{"compound": "KLiTe", "space_group": "P4/nmm, #129", "method": "r²SCAN's bands fitted to HSE06's (with spin-orbit coupling)", "energy gap Eg of the band structure used, at the HSE06+SOC level [eV]": 3.40}
{"compound": "Sr5As3Cl", "space_group": "P63/mcm", "method": "r²SCAN's bands fitted to HSE06's (with spin-orbit coupling)", "energy gap Eg of the band structure used, at the HSE06+SOC level [eV]": 1.16}
{"compound": "BaAg4Se3", "space_group": "Cmcm, #63", "method": "r²SCAN's bands fitted to HSE06's (with spin-orbit coupling)", "energy gap Eg of the band structure used, at the HSE06+SOC level [eV]": 0.78}
{"compound": "CuGaSeS", "space_group": "I212121, #24", "method": "r²SCAN's bands fitted to HSE06's (with spin-orbit coupling)", "energy gap Eg of the band structure used, at the HSE06+SOC level [eV]": 1.73}
{"compound": "Cu2BeGeTe4", "space_group": "I-4, #82", "method": "r²SCAN's bands fitted to HSE06's (with spin-orbit coupling)", "energy gap Eg of the band structure used, at the HSE06+SOC level [eV]": 0.52}
{"compound": "SnGe4Te4Se", "space_group": "R3m, #160", "method": "r²SCAN's bands fitted to HSE06's (with spin-orbit coupling)", "energy gap Eg of the band structure used, at the HSE06+SOC level [eV]": 0.61}
{"compound": "Sc2TeS2", "space_group": "Immm", "method": "r²SCAN's bands fitted to HSE06's (with spin-orbit coupling)", "energy gap Eg of the band structure used, at the HSE06+SOC level [eV]": 1.28}
{"compound": "MgZrO3", "space_group": "R-3", "system": "temperature: 900, bands: hse06, carriers: holes, doping: 19", "method": "r²SCAN's bands fitted to HSE06's (with spin-orbit coupling)", "energy gap Eg of the band structure used, at the HSE06+SOC level [eV]": 6.22}